Simulation summary

Calculations on the reaction Si-H* + Ru(PhEt)(Et-chd) → Si-Ru(PhEt)(Et-chd·H)* (Ru(PhEt)(Et-chd) = (1-ethyl-1,4-cyclohexadiene)(ethylbenzene)ruthenium) on α-cristobalite SiO2(101) with 4.9 Si-H per nm² (1.63 nm² cell) with HSE06-D3(BJ)//r2SCAN+rVV10 (remark: not checked against measurements) yield an adsorbed-product state energy with respect to the isolated reactants (with annealing of the surface) of -0.60 eV.
With transition-state theory on rev-vdW-DF2//r2SCAN+rVV10, we obtain for the reaction O-H* + MoCp2H2 → O-MoH2(C5H5)* + CpH (MoCp2H2 = bis(cyclopentadienyl)dihydridomolybdenum) on amorphous HfO2 with 6.7 OH per nm² (1.19 nm² cell, gas at 10 Pa) (remark: this method missed its lab check on sticking probabilities; an upper limit; one patch of a glass that a learned potential made) a log10 of the net rate per site in s⁻¹ at 150 °C, ignoring competing reactions of -11.7, a log10 of the net rate per site in s⁻¹ at 250 °C, ignoring competing reactions of -9.7, a log10 of the net rate per site in s⁻¹ at 350 °C, ignoring competing reactions of -8.4 and a log10 of the net rate per site in s⁻¹ at 450 °C, ignoring competing reactions of -7.4.
With transition-state theory on rev-vdW-DF2//r2SCAN+rVV10, we obtain for tricarbonyl(trimethylenemethane)ruthenium adsorbed on a full inhibitor layer of p-toluidine (bound by toluidine → C7H8N* + ½ H2; 1.9 per nm²), less one molecule per cell, on bare (0001) face of ruthenium (1.57 nm² periodic slab model) (remark: not checked against measurements; with estimated vibrations) an Arrhenius parameter E_a of molecular desorption at 250 °C of 3.41 eV, a log10[k_des,mol (s⁻¹)] at 150 °C of -22.5, a log10[k_des,mol (s⁻¹)] at 250 °C of -14.7 and a log10[k_des,mol (s⁻¹)] at 350 °C of -9.4.
With transition-state theory on optB88-vdW//r2SCAN+rVV10, we obtain for the reaction Ta(NtBu)(NMe2)3 → Ta(NtBu)(NMe2)2* + NMe2* (Ta(NtBu)(NMe2)3 = (tert-butylimido)tris(dimethylamido)tantalum) at a full inhibitor layer of butanethiol (bound by BuSH → C4H9S* + ½ H2; 6.1 per nm²) on bare (111) face of copper (lateral cell area 1.48 nm², under 10 Pa of gas) (remark: not checked against measurements; a higher saddle may lie on the way; a product has no bond to the surface, and might desorb; a surface atom is drawn up, over an unknown barrier; from a constrained structure, not a true saddle; includes a rearrangement of the surface; the product can fall back, so it assumes a further step that takes 1 s; with estimated vibrations) a log10 of the net rate per site in s⁻¹ at 150 °C, ignoring competing reactions of -24.2, a log10 of the net rate per site in s⁻¹ at 250 °C, ignoring competing reactions of -22.7 and a log10 of the net rate per site in s⁻¹ at 350 °C, ignoring competing reactions of -21.6.
Calculations on the reaction HfI4 → HfI3* + I* at a full inhibitor layer of aniline (bound by aniline → C6H6N* + ½ H2; 2.7 per nm²), less one molecule per cell, on bare (110) face of tungsten (lateral cell area 1.48 nm², under 10 Pa of gas) with transition-state theory on optB88-vdW//r2SCAN+rVV10 (remark: not checked against measurements; other bonds change too; with estimated vibrations) yield a log10 of the net rate per site in s⁻¹ at 150 °C, ignoring competing reactions of 3.9, a log10 of the net rate per site in s⁻¹ at 250 °C, ignoring competing reactions of 3.9 and a log10 of the net rate per site in s⁻¹ at 350 °C, ignoring competing reactions of 3.9.
Calculations on the reaction Ru(C5H5)* + H2 → RuH* + CpH on amorphous Al2O3 at an OH density of 7.2 nm⁻², with the O-Ru(C5H5)* product of RuCp2 + O-H* → O-Ru(C5H5)* + CpH (1.11 nm² periodic slab model) with ωB97M-V//r2SCAN+rVV10 (remark: not checked against measurements; a lower path may exist; one patch of a glass that a learned potential made; the slab has a lower form) yield an apparent activation energy relative to the separated reactants of 1.25 eV.
With transition-state theory on rev-vdW-DF2//r2SCAN+rVV10, we obtain for the reaction [C4H9S]* + MoCl5 → Cl* + [C4H9S]MoCl4 at a full inhibitor layer of butanethiol (bound by BuSH → C4H9S* + ½ H2; 7.0 per nm²) on bare Rh(111) (0.99 nm² cell, gas at 10 Pa) (remark: not checked against measurements; a surface atom is drawn up, over an unknown barrier; an inhibitor lifts off the surface, over an unknown barrier; from a constrained structure, not a true saddle; its electronic state is in doubt; r2SCAN+rVV10's magnetism here may be an artefact; the adsorbed precursor is ionized, so this holds only at about one per cell; the final products' energy is unknown; with estimated vibrations) a log10 of the net rate per site in s⁻¹ at 250 °C, ignoring competing reactions of -31.6, a log10 of the net rate per site in s⁻¹ at 400 °C, ignoring competing reactions of -24.9 and a log10 of the net rate per site in s⁻¹ at 550 °C, ignoring competing reactions of -20.6.
Calculations on an inhibitor layer of 2,2,6,6-tetramethyl-3,5-heptanedione (enol) (bound by Hthd → C11H19O2* + ½ H2) on TiN (100), bare (1.78 nm² periodic slab model) with RPBE//r2SCAN+rVV10 (remark: r2SCAN+rVV10 missed its lab check on layers' densities and losses) yield a stepwise reaction energy per added molecule for a coverage increase from 0 to 0.6 molecules/nm² of -0.73 eV.
Calculations on the reaction Ru(EtCp)* + H2 → RuH* + EtCpH on amorphous Si3N4 with 4.3 NH2 and 4.3 NH per nm², carrying the product of N-H* + Ru(EtCp)(NC4H4) → N-Ru(EtCp)* + pyrrole (1.16 nm² cell) with optB88-vdW//r2SCAN+rVV10 (remark: not checked against measurements; its edge-sharing tetrahedra may be unusually reactive; one patch of a glass that a learned potential made; the precursor's own reaction is doubtful; the slab has a lower form) yield a reaction energy from the separated reactants to the adsorbed products of 0.58 eV, a net reaction energy with reactants and products at infinite separation of 3.12 eV, a reaction energy from the separated reactants to the separated products, with the surface annealed of 3.05 eV and an energy required to desorb the gaseous product of 2.53 eV.
Calculations on the reaction [C6H12BO2]* + MoO2Cl2 → Cl* + [C6H12BO2]MoO2Cl* at a full inhibitor layer of pinacolborane (bound by HBpin → BC6H12O2* + ½ H2; 2.6 per nm²) on bare Mo(110) (1.54 nm² cell, gas at 10 Pa) with transition-state theory on r2SCAN+rVV10 (remark: not checked against measurements; from a constrained structure, not a true saddle; the adsorbed precursor is ionized, so this holds only at about one per cell; the top may be a constrained point on the way into the layer; with estimated vibrations) yield an Arrhenius E_a of the reaction from the adsorbed state at 400 °C of 1.11 eV, a log10(ν / s⁻¹) of the reaction out of the adsorbed state at 400 °C of 12.2 and a decadic logarithm of the rate coefficient in s⁻¹ for reaction out of the adsorbed state at 400 °C of 3.9.
Calculations on the reaction Ru(tmm)(CO)3 → RuC7H6O3* (in which the surface's O-H bond parts; Ru(tmm)(CO)3 = tricarbonyl(trimethylenemethane)ruthenium) at a full inhibitor layer of butanethiol (bound by BuSH + OH* → C4H9S* + H2O; 5.8 per nm²), less one molecule per cell, on hydroxylated (0001) face of hexagonal La2O3 at an areal OH density of 10.0 nm⁻² (lateral cell area 1.20 nm², under 10 Pa of gas) with transition-state theory on r2SCAN+rVV10 (remark: not checked against measurements; a higher saddle may lie on the way; an unconfirmed saddle; other bonds change too; the slab has a lower form; the surface has many forms, and lower ones may exist; with estimated vibrations) yield a log10(k_−1/s⁻¹) for the reverse step at 250 °C of 11.2.
With transition-state theory on rev-vdW-DF2//r2SCAN+rVV10, we obtain for the reaction Hf(OiPr)4 → Hf(OiPr)3* + OiPr* (Hf(OiPr)4 = tetraisopropoxohafnium) on clean c-TaN(100), distorted (lateral cell area 1.54 nm², under 10 Pa of gas) (remark: this method missed its lab check on sticking probabilities; a structure isn't fully relaxed; its electronic state is in doubt; the ideal slab's distortion is peculiar to this cell; with estimated vibrations) a decadic logarithm of the rate coefficient in s⁻¹ for reaction out of the adsorbed state at 250 °C of -4.2.
Calculations on H2 adsorbed on amorphous Ta2O5 with 4.7 OH per nm², carrying the product of O-H* + Ru(dmpd)2 → O-Ru(dmpd)* + Hdmpd (1.27 nm² cell) with r2SCAN+rVV10 (remark: one patch of a glass that a learned potential made; the precursor's own reaction is doubtful; the reference surface relaxed to a lower form; the slab has a lower form) yield a closest approach of the molecule's H to any surface Ru atom of 1.70 angstrom, a relative lengthening of the adsorbate's most stretched H-H bond on adsorption of 18 % and a net Bader charge on the adsorbed molecule of -0.02 e.